Computed values

r²SCAN+rVV10 predicts that a sheet of Hf2Se3Te (Pm) (2 layers) has a calculated band gap of 0.24 eV.

DFT-HSE06 predicts that Ga2LaZr2 (I4/mmm) has a calculated band gap of 0.00 eV.

DFT-PBEsol gives Hf2ZrO (Pnna) a calculated band gap of 0.00 eV.

DFT-r2SCAN gives the NZnZr2 (100) surface (Cmcm) (d_slab = 6.5 Å) a calculated band gap of 0.00 eV.

DFT-HSE06 gives the Mg3Si2 (100) surface (P4_32_12) (d_slab = 10.4 Å) a calculated band gap of 0.00 eV.

DFT-r2SCAN gives the O4SiSr2 (010) surface (Fddd) (d_slab = 12.7 Å) a calculated band gap of 2.97 eV.

MS-PBEl gives CaLa4MgS6 (P2/m) a calculated band gap of 0.00 eV.

BEEF-vdW gives the Ga3Re (100) surface (P4_2/mnm) (d_slab = 9.7 Å) a calculated band gap of 0.00 eV.

DFT-HSE06 gives the C2CrTa (110) surface (P4/mmm) (d_slab = 8.6 Å) a calculated band gap of 0.00 eV.

DFT-HSE06 predicts that a (110)-oriented film of ordered CaSnAs0.5P0.5 (≈12 Å thick, Ca → Ba substitution at the outermost Ca sites) has a calculated band gap of 0.00 eV.

WC predicts that the AlGaPt2Sr (100) surface (I-4m2) (d_slab = 10.5 Å) has a calculated band gap of 0.00 eV.

DFT (LDA) gives the AlNbTiW (110) surface (F-43m) (d_slab = 9.0 Å) a calculated band gap of 0.00 eV.

DFT-PBEsol predicts that the (10-10) surface of Cd6SSe5 (P31m) (12.8 Å film) has a calculated band gap of 1.34 eV.

WC predicts that Y3PSb2 (I4/mmm) has a calculated band gap of 0.00 eV.

HSE12 predicts that a freestanding sheet of HfS6SnZr (R3) (3 ML) has a calculated band gap of 1.88 eV.

r²SCAN+D4 predicts that the (100) surface of Sr2Ag2In (C2/c) (20.5 Å film) has a calculated band gap of 0.00 eV.

DFT-HSE06 gives the (10-10) surface of V3W3Ge2 (R32) (3.9 Å film) a calculated band gap of 0.00 eV.

DFT-HSE06 gives the RuTi3 (110) surface (Fm-3m) (d_slab = 4.4 Å) a calculated band gap of 0.00 eV.

mTASK gives a (110)-oriented film of HfInPd2 (≈10 Å thick, In → Mg substitution at the outermost In sites) a calculated band gap of 0.00 eV.

HSE12s gives STeW (F-43m) a calculated band gap of 0.00 eV.

DFT-HSE06 predicts that the CuGdO2 (11-20) surface (R-3m) (d_slab = 5.4 Å) has a calculated band gap of 2.74 eV.

r²SCAN+SOC gives PtSi2Ti (Pmn2_1) a calculated band gap of 0.00 eV.

HSE12s predicts that KAuSe (Cmcm) has a calculated band gap of 2.77 eV.

r²SCAN+rVV10 predicts that the (11-20) surface of NaGeP (P63mc) (9.0 Å film) has a calculated band gap of 0.34 eV.